rev-vdW-DF2 run on Li2HfBr6 (space group No. 162) (remark: without LO-TO splitting) finished: highest optical phonon frequency at Γ = 278 cm-1
PET-OMat-S+D3(BJ) (machine-learned potential) run on Sc4S2TeSeCl4 (space group No. 8) (remark: without LO-TO splitting) finished: highest optical phonon frequency at Γ = 356 cm-1
PET-OMat-S (machine-learned potential) run on Ti4Ru2NiAl9 (space group No. 99) (remark: without LO-TO splitting) finished: highest optical phonon frequency at Γ = 385 cm-1
PET-OMat-S (machine-learned potential) run on Mg3Hg2STe4 (space group R3m) (remark: without LO-TO splitting) finished: highest optical phonon frequency at Γ = 271 cm-1
PET-MAD-S 1.6 (machine-learned potential) run on Mg5ZnS4TeSe (space group Pm) (remark: without LO-TO splitting) finished: highest optical phonon frequency at Γ = 378 cm-1
PET-OMat-S (machine-learned potential) run on CrNi3S4 (space group P-43m) (remark: without LO-TO splitting) finished: highest optical phonon frequency at Γ = 456 cm-1
EAM (force field) run on Cu8Co (space group No. 139) (remark: without LO-TO splitting) finished: highest optical phonon frequency at Γ = 227 cm-1
DFT-PBEsol run on semseyite (Pb9Sb8S21), sheared by +1.12% between the [100] and [010] axes (remark: without LO-TO splitting) finished: highest optical phonon frequency at Γ = 330 cm-1